An In atom (bonded to 5 O; 2.44 Å from the defect) at an O vacancy holding two H (charge +2; as one H on metal and a hydroxyl; the missing O was bonded to 2 In and 1 Ga; nearest metals Ga at 1.8 Å, In at 2.3 Å, In at 2.4 Å, Ga at 3.2 Å and In at 3.4 Å) in amorphous InGaZnO4 of low density (5.24 g/cm³) was studied in r²SCAN (remark: not checked against measurements; a learned potential made the glass; without the cell's charged background, about 0.2 eV higher per unit of positive charge; with the core hole its sign may differ), where its initial-state In 1s binding-energy shift (relative to its element's mean in the defect-free film) equals 0.58 eV and its initial-state In 1s binding-energy shift (relative to the same atom without the defect) equals 0.68 eV.